amorphous InGaZnO4 of low density (5.24 g/cm³), O atom (of a hydroxyl; neighbours In at 2.02 Å (which has 4 O), In at 2.12 Å (5 O); H at 0.996 Å; 1.0 Å from the defect) at interstitial H (charge +1; as a hydroxyl; nearest metals Zn at 2.4 Å, In at 2.5 Å, In at 2.7 Å, In at 2.7 Å and Zn at 3.6 Å), 1 eV broadening, energy scale calibrated to ZnO's measured peak; r2SCAN with half a core hole (remark: such values missed their lab check; a learned potential made the glass); rising-edge energy at 0.25 Mb in the O K-edge absorption spectrum: 532.63 eV; spectral centroid Ec of the oxygen K-edge absorption in the range 528 to 548 eV: 540.25 eV; E_peak (O K-edge XAS, peak 1 of 3): 534.0 eV; O K-edge absorption peak energy (2nd of 3 peaks): 539.6 eV; O K-edge XANES peak position (peak 3 of 3): 541.4 eV